Computed values

r²SCAN gives tetragonal Sc₄SiTe₃ (I4/mmm, #139) a color coordinate L* of 66, a CIELAB a* of 1, a b* (CIELAB color) of -1 and a C* (CIELAB color) of 2.
r²SCAN predicts that orthorhombic PrNiGa₂ (Cmmm, #65) has a color coordinate L* of 73, a CIELAB a* of -1, a b* (CIELAB color) of 7 and a C* (CIELAB color) of 7.
r²SCAN+rVV10 predicts that hexagonal Ca₂SnBi₂ (P6₃/mmc, #194) has a color coordinate L* of 75, a CIELAB a* of 5, a b* (CIELAB color) of 1 and a C* (CIELAB color) of 5.
r²SCAN gives Ta2RuRh (I4/mmm) a color coordinate L* of 79, a CIELAB a* of 0.00, a b* (CIELAB color) of -4 and a C* (CIELAB color) of 4.
r²SCAN predicts that monoclinic V₂W₆Al (C2/m, #12) has a color coordinate L* of 81, a CIELAB a* of 0.00, a b* (CIELAB color) of 3 and a C* (CIELAB color) of 3.
r²SCAN predicts that YbCuGa3 (C2/m) has a color coordinate L* of 80, a CIELAB a* of -3, a b* (CIELAB color) of 4 and a C* (CIELAB color) of 5.
r²SCAN predicts that tetragonal YFe₈Al₄ (I4/mmm, #139) has a color coordinate L* of 82, a CIELAB a* of 1, a b* (CIELAB color) of 6 and a C* (CIELAB color) of 6.
r²SCAN predicts that cubic PtAsSe (P2₁3, #198) has a color coordinate L* of 71, a CIELAB a* of -4, a b* (CIELAB color) of -4 and a C* (CIELAB color) of 6.
r²SCAN gives tetragonal Rh₂In₂Ga (P4/mbm, #127) a color coordinate L* of 73, a CIELAB a* of 2, a b* (CIELAB color) of 8 and a C* (CIELAB color) of 8.
r²SCAN gives ZrTaP (Pnma) a color coordinate L* of 79, a CIELAB a* of -1, a b* (CIELAB color) of 3 and a C* (CIELAB color) of 3.
r²SCAN predicts that hexagonal CaPd₃Si₂ (P6/mmm, #191) has a color coordinate L* of 76, a CIELAB a* of 4, a b* (CIELAB color) of 8 and a C* (CIELAB color) of 9.
r²SCAN+U predicts that K2Cu2IrO6 (R-3m) has a color coordinate L* of 66, a CIELAB a* of 1, a b* (CIELAB color) of 0.00 and a C* (CIELAB color) of 1.
r²SCAN predicts that orthorhombic HfZrNi (Fmmm, #69) has a color coordinate L* of 82, a CIELAB a* of 1, a b* (CIELAB color) of 5 and a C* (CIELAB color) of 5.
r²SCAN+rVV10 predicts that Ba2PdAgSb2 (P-6m2) has a color coordinate L* of 68, a CIELAB a* of -2, a b* (CIELAB color) of 4 and a C* (CIELAB color) of 5.
r²SCAN predicts that Ti2CrNiRh2Al2 (P-4m2) has a color coordinate L* of 76, a CIELAB a* of 2, a b* (CIELAB color) of 3 and a C* (CIELAB color) of 3.
r²SCAN+rVV10 gives rhombohedral La₈P₃NSe₄ (R3̄m, #166) a color coordinate L* of 52, a CIELAB a* of -9, a b* (CIELAB color) of -11 and a C* (CIELAB color) of 15.
r²SCAN predicts that monoclinic Ag₃O₄ (P2₁/c, #14) has a color coordinate L* of 69, a CIELAB a* of 2, a b* (CIELAB color) of -8 and a C* (CIELAB color) of 8.
r²SCAN gives tetragonal Hf₂MnFe (P4/mmm, #123) a color coordinate L* of 68, a CIELAB a* of 1, a b* (CIELAB color) of -6 and a C* (CIELAB color) of 6.
r²SCAN gives orthorhombic Mg₁₄NiZn (Amm2, #38) a color coordinate L* of 94, a CIELAB a* of 0.00, a b* (CIELAB color) of -1 and a C* (CIELAB color) of 1.
r²SCAN predicts that orthorhombic PtCuAg₂ (Pmm2, #25) has a color coordinate L* of 82, a CIELAB a* of 0.00, a b* (CIELAB color) of 5 and a C* (CIELAB color) of 5.
r²SCAN gives trigonal PdPt₂Sn₆ (P3̄m1, #164) a color coordinate L* of 83, a CIELAB a* of -2, a b* (CIELAB color) of 0.00 and a C* (CIELAB color) of 2.
r²SCAN predicts that cubic MgZrRhPd (F4̄3m, #216) has a color coordinate L* of 70, a CIELAB a* of 1, a b* (CIELAB color) of -3 and a C* (CIELAB color) of 3.
r²SCAN predicts that Mg2PdSi2 (P4/mbm) has a color coordinate L* of 77, a CIELAB a* of -1, a b* (CIELAB color) of 0.00 and a C* (CIELAB color) of 2.
r²SCAN+rVV10 predicts that rhombohedral SrSn₂As₂ (R3̄m, #166) has a color coordinate L* of 74, a CIELAB a* of 1, a b* (CIELAB color) of -8 and a C* (CIELAB color) of 8.